In<sub>3</sub>AlAs<sub>2</sub>P<sub>2</sub> [Fmm2, no. 42] was studied in DFT (PBEsol), where its theoretical E<sub>g</sub> (direct) equals 0.591 eV.
Within LDA (VWN), SrBaTi<sub>2</sub>N<sub>4</sub> [P4mm, no. 99] is found to have a theoretical E<sub>g</sub> (direct) of 0.749 eV.
Within DFT (PBEsol), Sc<sub>2</sub>CuAgSe<sub>4</sub> [Cm, no. 8] is found to have a theoretical E<sub>g</sub> (direct) of 0.794 eV.
downeyite (selenium(IV) oxide) (sheared by +2.25% between the [110] and [001] axes) was studied in evGW0@PBEsol, where its theoretical E<sub>g</sub> (direct) equals 5.889 eV.